DFT (r2SCAN) predicts that Ta4VGe3(101) surface (I4/mcm) has a hydrogen adsorption energy calculated with the r²SCAN functional of -1.05 eV, a nitrogen adsorption energy calculated with the r²SCAN functional of -2.68 eV and a hydrogen adsorption energy minus nitrogen adsorption energy with the r2SCAN meta-GGA functional of 1.63 eV.